We ran r2SCAN+rVV10 on the reaction CH3O3S* + H2 → MeSO3H + H* at a full inhibitor layer of methanesulfonic acid (bound by MeSO3H + OH* → CH3SO3* + H2O; 0.7 per nm²) on methylated amorphous SiO$_2$ with 2.8 × 10¹⁴ Si-CH$_3$/cm² and 1.4 × 10¹⁴ OH/cm² (SiOCH model) (1.45 nm² of surface per supercell) (remark: one patch of a glass that a learned potential made; the slab may have a lower form) and found that its Bader charge of the reacting Si atom at the transition state is 3.27 e.